Formula, Symmetry, Functional, Result
InSbBr6, "C2, no. 5", r²SCAN+rVV10, effective hole mass 11° away from the [101] direction 1.0 m_e; hole mass along the b-axis 3.3 m_e; effective hole mass 12° away from the [10−1] direction 3.4 m_e
CuNi2(PO4)2, P-1, r²SCAN+U, B/G 2.15; compressional wave velocity 6.30 km s⁻¹; shear wave velocity 3.37 km s⁻¹; average speed of sound 3.77 km s⁻¹; Debye temperature θD 506 K; minimum lattice contribution to the thermal conductivity 1.5 W/mK
Fr2MoOCl5, "I4mm, no. 107", r²SCAN+U+rVV10, hole effective mass in the ab plane 8.4 m_e; c-axis hole effective mass 5.6 m_e
CsLiSnCl6, "P312, no. 149", DFT-HSE06, calculated smallest direct gap 4.52 eV; calculated band gap in the presence of spin-orbit coupling 4.46 eV; calculated direct band gap with SOC 4.49 eV
Sr2Ag4Ga3Ge, "P-4m2, no. 115", DFT-r2SCAN, 4d-projected electron count per Ag site in the occupied bands 9.7; centre of gravity of the occupied Ag 4d states with respect to the Fermi energy -5.28 eV; 4s-projected electron count per Ga site in the occupied bands 1.5; centre of gravity of the occupied Ga 4s states with respect to the Fermi energy -6.20 eV; 4p-projected electron count per Ga site in the occupied bands 2.6; centre of gravity of the occupied Ga 4p states with respect to the Fermi energy -2.34 eV
Mg30AlSnO32, "P4/mmm, no. 123", DFT-HSE06, largest magnitude of the magnetisation integrated over one Sn-centred atomic sphere 0.12 Bohr magnetons
Cs6H3Br2Cl, "C2/m, no. 12", r²SCAN+rVV10, density-of-states mass of conduction electrons 0.53 m_e; NC (300 K) 9.8e+18 per cm³; energy distance from the lowest conduction band to the next 0.35 eV; mh* 14 m_e; mdh* 14 m_e; NV (300 K) 1.4e+21 per cm³
PdPtIn, "C2/m, no. 12", DFT-r2SCAN, formation energy -0.52 eV/atom